8-formula-unit perovskite SrZrO₃ cell containing 2 K substituted for Sr and 1 vacant O site, configuration: lowest-energy found, stress: none, space group: Pm, axes: pseudocubic (a ≤ b ≤ c) / PBEsol on r2SCAN+rVV10 geometries (remark: not checked against measurements) / site-averaged aa component of the Zr Born effective charge tensor: 5.87 e / average Z*_bb(Zr): 5.95 e / average Born effective charge of Zr along the c axis: 5.52 e / site-averaged aa component of the O Born effective charge tensor: -2.78 e / average Z*_bb(O): -2.83 e / average Born effective charge of O along the c axis: -2.68 e